Calculated properties

t-hafnium oxide(101) surface, slab thickness = 8.8 Å
functional: r2SCAN+D3(BJ)-ATM
electron affinity (EA): 2.2 eV
expt.: HfO2 (phase not stated): electron affinity 2.5 eV

Ba2Ag (space group Pnma)
functional: r2SCAN
formation energy per atom: -0.2 eV/atom

Cu2ZnSiS2Te2 (space group Fmm2)
functional: r2SCAN
cell parameter a: 7.856 Å
cell parameter along the b axis: 8.050 Å
unit cell dimension c: 11.15 Å

Ti5Nb3N8 (space group P-1), vanadium-on-niobium substitution (site 1 of 2), 1 out of 6
functional: HSE06
remark: doubtful: the cell isn't fully relaxed
density of states within about 0.4 eV of the Fermi energy: 0.318 states/eV per atom
electron spin polarization in an energy window around EF: -0.89 %
total spin moment per cell: 1.455 Bohr magnetons
maximum local spin moment: 1.857 Bohr magnetons

Tl2O6BrCl (space group R3m)
functional: r2SCAN
remark: doubtful
unit cell dimension c: 16.33 Å

HfNi2Si2 (space group I4/mmm), arsenic-on-silicon substitution, 1 out of 18
functional: BEEF-vdW
density of states within about 0.4 eV of the Fermi energy: 0.527 states/eV per atom

TaAu5 (space group Amm2)
functional: r2SCAN
minimum optical phonon frequency ω_min at the Γ point (imaginary modes negative): 32.79 cm⁻¹

Ta2NbSbO10 (space group Cm), nitrogen-on-oxygen substitution (site 2 of 8), 10% N doping
functional: LDA
remark: doubtful
theoretical largest gap near EF: 1.283 eV

PtLi6 (space group C2/m)
functional: PBEsol
cell volume per atom: 16 Å³ per atom

TaMoSe4 (space group Pmma), phosphorus-on-selenium substitution (next to 2 Mo and 1 Ta), 1 out of 16
functional: LDA
density of states within about 0.4 eV of the Fermi energy: 0.555 states/eV per atom

TiGa2F8(010) surface (space group C2/m), slab thickness = 10.3 Å
functional: HISS+SOC
remark: doubtful: it includes the strain energy of another functional's geometry
specific surface energy: 0.3 J m⁻²

Sr2Ni3Pd3Sn (space group P1)
functional: r2SCAN
cell volume per atom: 19 Å³ per atom

MnTe2 (space group Cmcm)
functional: PBEsol+DMFT
largest screened d-shell local moment in the paramagnetic phase: 3.327 Bohr magnetons
max. instantaneous d moment: 3.519 Bohr magnetons

Sc4ZrNi5 (space group P4/mmm)
functional: MACE-MPA-0 (machine-learned potential)
bulk modulus: 108 GPa

Ta2VN3 (space group R32)
functional: optB86b-vdW
density of states within about 0.4 eV of the Fermi energy: 0.111 states/eV per atom
excess enthalpy over a mechanical mixture of P-6m2 TaN and P-6m2 VN: 21.67 meV per atom

ZrTi3Au4 (space group P4mm), niobium-on-zirconium substitution, 1 out of 4
functional: r2SCAN+SOC
substitution energy E_sub: 0.6 eV

SrPtZn(100) surface (space group P4/nmm), slab thickness = 4.3 Å
functional: HSE06
theoretical bandgap energy: 0.0 eV

Pd3Ge(010) surface (space group Pnma), slab thickness = 3.9 Å
functional: PBEsol
vacuum work function: 4.6 eV

In3SnBi (space group C2/m), gallium-on-indium substitution (next to 3 Bi, 6 In and 3 Sn), 1 out of 18
functional: SOGGA11
remark: doubtful
density of states within about 0.4 eV of the Fermi energy: 0.456 states/eV per atom

Ca3RuO6 (space group R-3), fluorine-on-oxygen substitution (site 2 of 2), 1 out of 24
functional: r2SCAN0
total spin moment per cell: 9 Bohr magnetons

Cu2Al(11-20) surface (space group P-3m1), slab thickness = 8.2 Å
functional: PBEsol
remark: doubtful
density of states within about 0.2 eV of the Fermi energy: 0.394 states/eV per atom

LaAuAs, (11-20) film, about 9 Å thick (on the ordered crystal's own axes)
functional: r2SCAN
theoretical bandgap energy: 0.0 eV

In6TeS2Se3 (space group Cm)
functional: PET-OMAD-S+D3(BJ) (machine-learned potential)
remark: without LO-TO splitting
ω_max(Γ): 292 cm⁻¹

Na2AgCl3 (space group Immm), (100) surface, 7.9 Å film
functional: HSEsol
theoretical lowest direct bandgap: 3.842 eV